First-principles data

## TS2 for cleavage of the Si–Ge bond of the SiGe model cluster Si(OH)₃-GeH₃ by HF in water, 3 further explicit waters, etchant at 1 mol/L, associative path; at this point: Si-Ge breaks
ωB97M-V/SMD//B3LYP-D4 results
bond order (Wiberg) of the Si–Ge linkage to the departing fragment: 0.24
intrinsic atomic orbital partial charge on the central silicon atom: 1.92 e
intrinsic atomic orbital (IAO) charge of the departing germanium: -0.35 e

## β-Si₃N₄(0001) bearing 6.0 NH₂ groups and 6.0 NH groups per nm², reaction N-H* + SiH4 → N-SiH3* + H2 (first ligand exchange), cell cross-section 1.50 nm² parallel to the surface
HSE06-D3(BJ)//r²SCAN+rVV10 results
remark: not checked against measurements
adsorption energy of the reactant before it reacts (negative values mean binding): -0.29 eV
reaction energy from separated reactants to separated products: -0.60 eV
energy of the adsorbed products relative to the separated reactants, before desorption: -0.68 eV
product desorption energy: 0.08 eV

## vertical stack of monolayer GaS (top) and polar monolayer CuInP₂S₆ (bottom), √3×√3 supercell stacked on 1×1 with a 30° rotation, lattice mismatch taken up by the polar layer, whose dipole points away from the GaS on its side without Cu
rev-vdW-DF2 with spin-orbit coupling results
remark: not checked against measurements
valence band maximum relative to the vacuum above (at 0.53 of the way from Γ to M in the supercell's folded zone): -6.350 eV
layer 1 character of the valence-band maximum (bottom layer = 1): 11 %
layer 2 character of the valence-band maximum (bottom layer = 1): 89 %
vacuum-aligned CBM (top-surface vacuum, supercell Γ): -5.108 eV
proportion of the conduction-band-edge state localised in layer 1 from the bottom: 97 %
proportion of the conduction-band-edge state localised in layer 2 from the bottom: 3 %

## bare Ru(0001), reaction [C3H8N]* + Hf(NMe2)4 → NMe2* + [C3H8N]Hf(NMe2)3* (Hf(NMe2)4 = tetrakis(dimethylamido)hafnium) at a full inhibitor layer of trimethylamine (bound by NMe3 → C3H8N* + ½ H2; 3.2 per nm²), less one molecule per cell,, 1.57 nm² cell, gas at 10 Pa
transition-state theory on r²SCAN+rVV10 results
remark: not checked against measurements; from a constrained structure, not a true saddle; with estimated vibrations
log10(ν / s⁻¹) of the reaction out of the adsorbed state at 250 °C: 8.6
common logarithm of the forward reaction rate coefficient (per second, from the adsorbed state) at 250 °C: 0.8

## the reaction SiHBr3* → SiHBr2* + Br* on Mo(110)
harmonic transition-state theory on rev-vdW-DF2 results
remark: this method missed its lab check on barriers; it probably has a faster way to split
log10 of the rate constant of the forward reaction in s⁻¹ at 200 °C: 12.6
log10 of the rate constant of the forward reaction in s⁻¹ at 300 °C: 12.6
log10 of the rate constant of the forward reaction in s⁻¹ at 400 °C: 12.6
log10 k_b (s⁻¹ per site, unit coverages) at 300 °C: -10.2
log10 of the reaction probability per incident gas molecule at 300 °C: 0.0

## regular Si-O bond near the interface of orthorhombic Hf0.5Zr0.5O2(100) on amorphous SiO2, 0.6 Å into the amorphous SiO2 from interface 1, total charge 0, reaction: Si-O + H2 → Si-H + H-O
r²SCAN + harmonic transition-state theory results
remark: one path at one site in one model; may include a change elsewhere in the stack; only H's modes are counted; no tunnelling; not checked against measurements
forward-rate isotope ratio, H over D, at T = 125 °C: 0.8
forward-rate isotope ratio, H over D, at T = 400 °C: 1.2
reverse-rate isotope ratio, H over D, at T = 125 °C: 2.1
reverse-rate isotope ratio, H over D, at T = 400 °C: 1.6

## Si(CH₃)₃ adspecies on the Al termination of CuAl₂(001) (theta phase)
rev-vdW-DF2 results
shortest Si-Al distance (adsorbate Si, surface Al): 2.49 Å
C–Si bond distance in the adsorbate: 1.90 Å

## gaseous PtF4, 10 Pa in 100 Pa N₂
unimolecular rate theory on ωB97M(2)//PBE0-D3(BJ) results
remark: the same calculation in ωB97M-V missed its lab check on main-group rates; spin-orbit coupling is treated only roughly
log k upper limit (base 10, k in s⁻¹) for total one-step unimolecular decomposition at 100 °C: -22.7
log k upper limit (base 10, k in s⁻¹) for total one-step unimolecular decomposition at 200 °C: -15.0
log k upper limit (base 10, k in s⁻¹) for total one-step unimolecular decomposition at 300 °C: -10.1
log k upper limit (base 10, k in s⁻¹) for total one-step unimolecular decomposition at 400 °C: -6.8
minimum possible temperature for the overall single-step unimolecular decomposition rate to reach 0.01 s⁻¹: 635 °C

## clean (010) face of orthorhombic NiSi (Pnma, shortest axis b), Cl atom (bonded to Zr) of intact adsorbed ZrCl4, at a coverage of 0.89/nm²
PBEsol ΔSCF on r²SCAN+rVV10 geometries results
remark: its lab check passed, but had no case like this; the thin slab distorts; the surface is metastable, as it has a lower form; a bond of the surface opens
binding energy E_b of the chlorine 2p3/2 level with respect to the Fermi energy after calibration to one experimental line: 198.24 eV

## wurtzite Al0.67Sc0.33N with Gd on 12.5% of the cation sites, stress-free, one quasi-random Al26Sc16Gd6N48 cell
r²SCAN+rVV10 results
mass density: 4.247 g cm⁻³
effective polar phonon frequency perpendicular to c: 558 cm-1
effective polar-mode frequency along the c-axis: 439 cm-1

## gas-phase reaction Ru(C2H5)Cp(CO)2 + cyclo[OSiH2OSiH2OSiH2] → Ru(OSiH2OSiH2OSiH2CH2CH3)Cp(CO)2, second reactant: a molecular model of a siloxane ring of three Si; surface modeled: silica
r²SCAN-D4//ωB97X-D3(BJ) results
remark: not checked against measurements; part of the path wasn't followed, so the barrier may be higher
Δ‡H at 298 K (singlet PES, referenced to separated reactants): 242.6 kJ/mol

## gaseous SnH2(NMe2), name: (dimethylamido)dihydridotin
B2GP-PLYP-D3(BJ)//ωB97X-D3(BJ) results
remark: not checked against measurements
vertical ionisation energy (VIE): 7.43 eV
IP_ad: 6.55 eV
EA_vert: 1.17 eV
adiabatic electron affinity EA_ad: 1.83 eV
vertical detachment energy of the anion: 2.56 eV

## HfZrO₄ (HZO) in #7, defect pair of Zr-site Y and H at an interstitial site, polar orthorhombic phase, Hf and Zr in alternate (001) planes, charge 0, atom: Y with 7 O at 2.15 to 2.41 Å and 1 H at 2.42 Å, part of the defect
HSE06 ΔSCF on r²SCAN geometries results
remark: such values missed their lab check, which had only other elements
Y 3d BE shift referenced to the yttrium-on-hafnium defect with charge -1: 0.25 eV

## gas-phase ion-pair formation e⁻ + GaMeF → GaMe⁺ + F⁻ + e⁻
B2GP-PLYP-D3(BJ)//ωB97X-D3(BJ) results
remark: not checked against measurements
thermochemical onset at 0 K: 8.46 eV

## a-InGaZnO₄ (low density, 5.24 g/cc), Ga atom (bonded to 4 O; 3.96 Å from the defect) at interstitial H (charge -1; as H on metal; nearest metals In at 1.8 Å, In at 2.8 Å, Ga at 3.0 Å, Zn at 3.2 Å and In at 3.3 Å)
r2SCAN meta-GGA results
remark: not checked against measurements; a learned potential made the glass; usually not the lowest form at this charge; includes a lasting rearrangement of the glass; without the cell's charged background, about 0.2 eV higher per unit of positive charge; with the core hole its sign may differ
initial-state contribution to the Ga 1s binding energy shift from the average over Ga atoms in the defect-free film: 0.02 eV
defect-induced initial-state shift in the Ga 1s binding energy of the same atom: -0.12 eV

## an isolated pair of neutral Na and Ar atoms, lowest electronic state found, the interaction energy over the bare nuclei's repulsion
scalar-relativistic r²SCAN results
remark: not checked against measurements
screening function of the repulsive pair potential at 0.125 Å: 0.442
screening function of the repulsive pair potential at 0.15 Å: 0.389
screening function of the repulsive pair potential at 0.2 Å: 0.303
screening function of the repulsive pair potential at 0.25 Å: 0.238
screening function of the repulsive pair potential at 0.3 Å: 0.191
screening function of the repulsive pair potential at 0.35 Å: 0.159

## Hf in place of one Ti atom 2.2 Å below the Ti(0001) surface
r²SCAN+rVV10 on rescaled rev-vdW-DF2 geometries results
remark: the same calculation in rev-vdW-DF2 missed its lab check on pure metals; magnetic, but relaxed without spin; reference state: magnetic, but relaxed without spin
energy of segregation from the corresponding site 4.5 Å deep to this site (negative if favorable): 0.05 eV

## dissociation of adsorbed SiHF₂ into SiF₂* and H* on Si-terminated t-MoSi₂(112) (tetragonal)
harmonic transition-state theory on rev-vdW-DF2 results
remark: this method missed its lab check on barriers; no saddle, as the path falls straight to the products
log10 of the rate constant of the forward reaction in s⁻¹ at 200 °C: 8.3
log10 of the rate constant of the forward reaction in s⁻¹ at 300 °C: 9.0
log10 of the rate constant of the forward reaction in s⁻¹ at 400 °C: 9.4
log10 k_b (s⁻¹ per site, unit coverages) at 300 °C: 7.8

## gas-phase reaction Ca(OiPr)2 → Ca(OiPr) + OiPr
CCSD(T)//PBE0-D3(BJ) results
remark: not checked against measurements
reaction enthalpy for bond cleavage at 298 K: 413.9 kJ/mol

## reaction Co(Me-amd)* → Co* + Me-amd* on Si-terminated CoSi2(111), Me-amd: N,N'-dimethylacetamidinate
r²SCAN+rVV10//rev-vdW-DF2 results
remark: this method puts whole depositions too far uphill
ΔE_rxn (species adsorbed separately): -0.07 eV

## pristine p(2×2)-reconstructed Si(100) with buckled dimers, Si atom (bonded to 4 O) of intact adsorbed Si(OEt)4, at a coverage of 0.85/nm²
r²SCAN ΔSCF on r²SCAN+rVV10 geometries results
remark: its lab check passed, but had no case like this; at best metastable, as a reacted form is lower
Si 2p3/2 binding energy (referenced to the vacuum level of the adsorbate-free surface, calibrated to one measured line): 108.40 eV
E_B(Si 2p3/2) − E_B(substrate Si 2p3/2): 4.16 eV
initial-state term of ΔE_B(Si 2p3/2) relative to the substrate line: 2.08 eV
final-state contribution to the Si 2p3/2 core-level shift relative to the substrate peak: 2.08 eV

## interface between fcc Cu(111) and CsCl-type NiAl(110), sequence from the lowest layer up, 20:9 near-coincidence of surface cells, strains within 2%, 14° rotation between one crystal's close-packed rows and the next's
LAK + Landauer transport results
remark: the same calculation in r2SCAN missed its lab check on sharp joins of pure metals; an idealized interface
ASR (area-specific resistance): 0.374 fΩ m²
1 − T̄ for electrons incident from the lower Cu (T̄ = mean transmission probability): 31.9 %
mean reflection probability, electrons incident from upper NiAl: 24.8 %
area-normalised Landauer conductance, G/A: 0.7601 ×10¹⁵ S/m²

## polar orthorhombic (Pca21) HfO2 with Y on 6.25% of the cation sites, Ce on 3.12% of the cation sites and compensating vacancies on 1.56% of the O sites, stress-free, one quasi-random Hf29Y2CeO63 cell, uniform polarization reversal with oxygen crossing the cation planes, through Pbcm
r²SCAN+rVV10 results
V_TS per cation: 33.09 Å^3
calculated E_g (at the transition state): 1.9 eV

## Hf(HI)(NH)I2 adsorbed on Hf/N-terminated HfN(100)
r²SCAN+rVV10//rev-vdW-DF2 results
remark: the same calculation in rev-vdW-DF2 missed its lab check; the program warned about an electronic state
E_f (vs. Hf(s), HI(g), NH₃(g), H₂(g)): -7.59 eV